Calculations on BAlSb2 (R3m) with PBE yield a formation energy per atom of 0.30 eV/atom. Calculations on SrCaTe2 (P4/mmm, no. 123) with PBEsol+D3(BJ) yield a formation energy per atom of -1.80 eV/atom.